Computed values

| compound | symmetry | case | method | cubic-to-harmonic force ratio in percent at classical thermal displacements | 4ph percentage of the scattering rate of heat-carrying modes | off-diagonal contribution to lattice thermal conductivity in percent |
|---|---|---|---|---|---|---|
| Sr2ZnSi2O7 | P-421m | at 300 K | r²SCAN | 14 | 10 | 16 |